We ran r2SCAN ΔSCF on interstitial Ta in wurtzite GaN (space group P63mc) (charge +3, atom: N with 1 Ta at 1.97 Å and 3 Ga at 1.98 to 1.99 Å, 2.0 Å from the defect) (remark: such values missed their lab check; metastable, as the same atoms form a lower defect) and found that its N 1s core-level shift relative to the perfect crystal is 1.28 eV, its initial-state component of the nitrogen 1s XPS chemical shift, referenced to the defect-free host is 1.40 eV and its final-state contribution to the N 1s core-level shift relative to the perfect crystal is -0.12 eV.
We ran r2SCAN ΔSCF on r2SCAN+rVV10 geometries on an N atom (in C10H26MoN3O; bonded to C and Mo) of the adsorbed product of the step O-Mo(NtBu)2(NMe2)* + H2O → O-Mo(NtBu)(NHtBu)(NMe2)(OH)* (earlier: Mo(NtBu)2(NMe2)2 binds at O-H and loses NMe2 as HNMe2) on (101)-oriented α-cristobalite SiO2 with a single-silanol surface concentration of 4.9 × 10¹⁴ cm⁻² (surface coverage 0.61 nm⁻²) (remark: not checked against measurements; the product may have lower forms) and found that its core-level N 1s binding-energy shift (relative to N bonded to C and Mo in gaseous Mo(NtBu)2(NMe2)2) is 1.68 eV, its initial-state part of the N 1s shift (relative to N bonded to C and Mo in gaseous Mo(NtBu)2(NMe2)2) is 2.19 eV and its final-state (screening) part of the N 1s shift (relative to N bonded to C and Mo in gaseous Mo(NtBu)2(NMe2)2) is -0.51 eV.